Task: estimate the PBE0-D3(BJ)/SMD//B3LYP-D4 result for the aqueous cleavage of the Ge-Si bond of Ge(OH)2-Si on an edge of a ten-atom cage cut from silicon and capped with H, as on a (100) face, with Si elsewhere (a cluster model of SiGe) by OH⁻ (3 further explicit waters, etchant at 1 mol/L, associative path) (remark: this method missed its lab check).
Answer: Gibbs energy of the reactant complex relative to the separated reactants (25 °C) -2.6 kJ/mol, Gibbs energy of the first transition state relative to the separated reactants (Ge-O forms, 25 °C) 40.0 kJ/mol, Gibbs energy of the first intermediate relative to the separated reactants (adduct, 25 °C) 34.2 kJ/mol, Gibbs energy of the second intermediate relative to the separated reactants (with the bond broken and a new group on the center, 25 °C) 41.3 kJ/mol, Gibbs energy of the third transition state relative to the separated reactants (H transfer, 25 °C) 67.1 kJ/mol and Gibbs energy of the product complex relative to the separated reactants (25 °C) 15.3 kJ/mol

Q: What does detailed balance with unit sticking on rev-vdW-DF2 give for Rh(acac)3 on the Al/Rh-terminated RhAl(110) surface (acac: acetylacetonate) (remark: this method missed its lab check on binding energies)?
A: The log10 of the desorption rate constant in s⁻¹ (200 °C) is 5.8, the log10 of the desorption rate constant in s⁻¹ (300 °C) is 8.8 and the log10 of the desorption rate constant in s⁻¹ (400 °C) is 10.8.

Task: estimate the binary-encounter-Bethe (BEB) theory on Hartree-Fock orbitals with an ωB97M-V threshold result for gaseous CoCl3 (name: cobalt trichloride) (remark: not checked against measurements).
Answer: total electron-impact ionization cross section at 12 eV 0.00677 Å²

Task: estimate the DFT (r2SCAN) result for a potassium-on-lead substitution (K_Pb) in orthorhombic perovskite PbZrO3 in Pbam, No. 55 (Wyckoff letter h, multiplicity 4, 8-fold coordinated by O, mean bond length 2.73 Å).
Answer: distance from the K atom to its nearest neighbour, O (charge +1) 2.71 Å and displacement of the K atom from the lattice site (charge +1) 0.26 Å

Q: What does r2SCAN ΔSCF on HSE06 geometries give for an Al atom (bonded to 4 N at 1.85 to 1.95 Å; 4.3 Å from the defect's centre; 1.3 Å into the Al0.25Ga0.75N from the interface at the N face (000-1) of Al0.25Ga0.75N) at interstitial H (charge +1; 5.1 Å into the Al0.25Ga0.75N from the interface at the N face (000-1) of Al0.25Ga0.75N) in a stack of Si3N4 on polar-face Al0.25Ga0.75N (remark: atoms' shifts narrowly missed their lab check; one small model of the interface; the frozen core made Al's shifts 12% off in test molecules)?
A: The core-level Al 2p binding-energy shift (relative to the same atom without the defect) is 0.85 eV.

Q: What does DD-r2SCAN give for a nickel-on-magnesium substitution (Ni_Mg) in MgO in Fm-3m, No. 225 (ground-state structure at each charge state q) (remark: not checked against measurements)?
A: The transition level above valence band (0/-1) is 7.25 eV, the pressure coefficient of the transition level's height above the valence band (0/-1) is 28 meV/GPa and the pressure coefficient of the transition level's depth below the conduction band (0/-1) is 37 meV/GPa.

Task: estimate the hybrid DFT (HSE06) result for Cu on Si's site in 3C-SiC in F-43m (3C polytype, charge +1, spin 1, about C3v symmetry).
Answer: net spin on all the C atoms 1.51 electrons, net spin on all the Cu atoms 0.40 electrons and net spin on all the Si atoms 0.10 electrons

Q: What does r2SCAN+rVV10 give for the band of the Si-O stretch of OH bonded to Si (mixed with the bend of OH bonded to Si; motion of the slab's own bonds; 6 modes per cell) at the reacting site before the step O-H* + SiMe3(NEt2) → O-SiMe2(NEt2)* + CH4 on SiO2(101) (α-cristobalite, 4.9 single silanols/nm²) (1.6 nm² per periodic cell) (remark: such values missed their lab check in r2SCAN+rVV10)?
A: The harmonic wavenumber of the band's lowest mode is 890 cm-1, the harmonic wavenumber of the band's highest mode is 957 cm-1, the harmonic wavenumber (as seen by a field normal to the surface) is 924 cm-1 and the harmonic wavenumber (as seen by a field parallel to the surface) is 911 cm-1.

Task: estimate the hybrid DFT (HSE06) result for the aluminum-tungsten pair (Al_Hf–W_Hf) in ordered Hf0.5Zr0.5O2 in Pc, No. 7 (ordered alloy, ground-state structure in each charge state) (remark: not checked against measurements).
Answer: relaxation volume (charge -1, Fermi level at the valence band top) -5.2 Å³ and relaxation volume (charge -1, Fermi level at the conduction band bottom) -6.9 Å³

Task: estimate the B3LYP-D4/C-PCM result for the aqueous cleavage of the Si-O bond of SiF3-OAl(OH)3⁻ (a cluster model of a silicate of Al) by HF with H3O⁺ (1 M pre-complexed etchant, +3 explicit H2O, associative route) (remark: this method missed its lab check; the metal has fewer neighbors than in many solids, so may react far more easily than its film; the metal may hold too few waters; forms with a further bridge, which can be much lower, were left out).
Answer: Gibbs energy rise at 25 °C (between the two points that set ωB97M-V's barrier) 43.5 kJ/mol

Task: estimate the G0W0@ωB97X-D3(BJ)//ωB97X-D3(BJ) result for gaseous Ir(acac)(CO) (name: (acetylacetonato)(carbonyl)iridium) (remark: not checked against measurements).
Answer: binding energy of occupied level 13 (counted from the highest, with levels of like energy grouped) 14.9 eV, binding energy of occupied level 14 (counted from the highest, with levels of like energy grouped) 15.2 eV, binding energy of occupied level 15 (counted from the highest, with levels of like energy grouped) 15.3 eV, binding energy of occupied level 16 (counted from the highest, with levels of like energy grouped) 15.4 eV, binding energy of occupied level 17 (counted from the highest, with levels of like energy grouped) 15.6 eV and binding energy of occupied level 18 (counted from the highest, with levels of like energy grouped) 16.7 eV

Task: estimate the PBE0-D3(BJ)/SMD//B3LYP-D4 with no outer waters result for the aqueous equilibrium [MoO(OH)3(H2O)] + C6H8O7 ⇌ [MoO(C6H5O7)(H2O)2] + 2 H2O (ligand, in any protonation state: citrate) (remark: not checked against measurements, and ωB97M-V/SMD's mean absolute error on binding constants is 9.3 log units).
Answer: log10 of the equilibrium constant at 25 °C 5.4

Task: estimate the transition-state theory with Eckart tunneling on PW6B95-D3(BJ)//ωB97X-D3(BJ) result for the reaction of Ta(CH3O)5 with HCl to form Ta(CH3O)4Cl and CH3OH in the gas phase (remark: the same calculation in ωB97M-V missed its lab check on rates; overstated, as the saddle lies below the reactants).
Answer: log10 of the rate constant in cm³ molecule⁻¹ s⁻¹ (100 °C, high-pressure limit) -10.9, log10 of the rate constant in cm³ molecule⁻¹ s⁻¹ (200 °C, high-pressure limit) -11.5, log10 of the rate constant in cm³ molecule⁻¹ s⁻¹ (300 °C, high-pressure limit) -11.8 and log10 of the rate constant in cm³ molecule⁻¹ s⁻¹ (400 °C, high-pressure limit) -12.1

Task: estimate the RPBE//rev-vdW-DF2 result for (CH3)3CNH2(ads) → CH3C(CH2)(CH3)NH2(ads) + H(ads) on Ir(111) at a CH2CHCH2 precoverage of 2.9 nm⁻² (slab cell with a surface area of 1.03 nm²) (remark: the reactant is unbound in this method, so this means little).
Answer: activation barrier from the adsorbed reactant 1.02 eV

Task: estimate the r2SCAN+rVV10//rev-vdW-DF2 result for Al(CH3)2Cl adsorbed on the CH3O-precovered Al-terminated Al3Ta(110) surface (8.6 CH3O/nm²) (slab cell with a surface area of 1.4 nm²) (remark: the same calculation in rev-vdW-DF2 missed its lab check on clean surfaces; an adsorbed state may be short-lived; the layer has a lower arrangement that the search missed).
Answer: adsorption energy (negative if bound) -0.55 eV

Q: What does optB88-vdW on rev-vdW-DF2 geometries give for an ordered monolayer of the thiol C6H6S (R-SH → RS* + H*, R = phenyl, H* on a surface anion) on bare (10-10) surface of GaN (3.04 molecules/nm², 1 per cell) (remark: this kind of calculation missed its lab check; such changes were mostly too negative)?
A: The change in work function on coating (the step in the vacuum level, with no band bending) is -0.26 eV.

Task: estimate the r2SCAN+rVV10 result for an O vacancy near the interface of amorphous Al2O3 on amorphous SiO2 (5.2 Å into the amorphous Al2O3 from interface 1, total charge 0, reaction: among the atoms of the O vacancy + H2, a step that breaks Al-O, Al-H, Al-H, Al-O, Al-H and Al-O and forms Al-O, Al-O, Al-O and Al-H) (remark: one path at one site in one model; a more direct path may be much lower; more than one step, with one saddle converged; not checked against measurements).
Answer: energy of the transition state relative to the neutral site alone and H2 in the gas -0.55 eV

Q: What does r2SCAN ΔSCF give for a gold-on-titanium substitution (Au_Ti) in rutile TiO2 in P42/mnm, No. 136 (charge +1, atom: Au with 6 O at 1.98 to 2.00 Å, part of the defect) (remark: such values missed their lab check, which had only other elements; the frozen core may make Au's shifts too large; less sure, as charge may have moved towards the hole)?
A: The core-level Au 4f binding-energy shift (relative to Au on Ti's site at charge -3) is 5.69 eV and the final-state (screening) part of the Au 4f shift (relative to Au on Ti's site at charge -3) is -0.19 eV.

Task: estimate the HSE06 on r2SCAN geometries result for a Ga atom (bonded to 4 O; 3.08 Å from the defect) at interstitial H (charge -1; as H on metal; nearest metals Ga at 1.6 Å, Ga at 2.0 Å, Ga at 3.1 Å, Ga at 3.6 Å and Ga at 3.6 Å) in a-Ga2O3 (remark: such values missed their lab check; a learned potential made the glass; usually not the lowest form at this charge).
Answer: quadrupole coupling C_Q of ⁷¹Ga -21.5 MHz

Task: estimate the hybrid DFT (HSE06) result for Al on Y's site next to N on O's site in cubic Y2O3 in Ia-3 (charge 0, spin 1/2, on the Y site with 6 O at a mean 2.28 Å, about C1 symmetry, nucleus: O with 3 Y at 2.17 to 2.20 Å, 2.83 Å from the atom with the most spin).
Answer: isotropic ¹⁷O hyperfine coupling a -12.6 MHz, axial ¹⁷O hyperfine coupling b (A∥ = a + 2b) -7.73 MHz, quadrupole coupling eQVzz/h of ¹⁷O 0.75 MHz, field-gradient asymmetry η 0.81, net spin on the atom (in its Voronoi cell) 0.046 electrons and net s spin on the atom (in its PAW sphere) 0.002 electrons

Task: estimate the RPBE//r2SCAN+rVV10 result for a neutral Ge atom on Ga's site in H-covered GaN(000-1) (H on three top atoms in four, 1.05 nm² cell) (remark: r2SCAN+rVV10 missed its lab check; the polar slab has an unscreened field).
Answer: segregation energy from the sixth atomic layer to the fourth atomic layer (negative if favourable) -0.04 eV

Q: What does r2SCAN+rVV10 give for perovskite RbNbO3 (stress-free, space group Amm2) (remark: not checked against measurements; the perovskite cell is probably only metastable; one mode may be slightly unstable)?
A: The share of O in the valence band edge is 0.99, the share of Nb in the conduction band edge is 0.84 and the share of O in the conduction band edge is 0.14.

Task: estimate the HISS result for nitrogen substituting for oxygen together with added hydrogen near the amorphous Al2O3/amorphous InGaZnO4 interface (0.6 Å into the a-InGaZnO4 from interface 2) (remark: one site in one model; a metastable level in HSE06; the passivant doesn't stay bonded at the defect; the same calculation in HSE06 missed its lab check).
Answer: transition level above valence band of amorphous InGaZnO4 (+2/+1) 2.48 eV and transition level above valence band of amorphous InGaZnO4 (+1/0) 1.44 eV

Q: What does HSE06-D3(BJ)//r2SCAN+rVV10 give for the etch step (*Si)3SiBr + H2O(g) → (*Si)2SiBr(OH) + *SiH (H2O breaking the Si-Si back bond) on Si(111), with one Br on each top Si atom (1.15 nm² cell) (remark: r2SCAN+rVV10 missed its lab check on barriers; a higher saddle may lie on the way)?
A: The activation barrier (from the adsorbed state) is 2.91 eV and the overall barrier (largest rise from any state to a later one) is 2.91 eV.